ωB97X-D3(BJ) run on gaseous Pd(OH)(Me-amd), name: (N,N'-dimethylacetamidinato)(hydroxo)palladium finished: interatomic distance d(Pd-O) = 1.921 angstrom, minimum Pd–N distance between central atom and ligand = 1.976 angstrom, longest centre–ligand distance r_max(Pd–N) = 2.061 angstrom, N-Pd-N bond angle = 65 deg, smallest angle subtended at palladium by its nitrogen and oxygen neighbours = 110 deg, max. bond angle N-Pd-O = 174 deg
ωB97X-D3(BJ) run on gaseous Pd(OH)(dmap), name: (1-dimethylamino-2-propoxo)(hydroxo)palladium finished: Pd–O interatomic distance (central atom to ligand) = 1.955 angstrom, interatomic distance d(Pd-N) = 2.023 angstrom, smallest angle subtended at palladium by its nitrogen and oxygen neighbours = 86 deg, max. bond angle N-Pd-O = 98 deg, O-Pd-O bond angle = 175 deg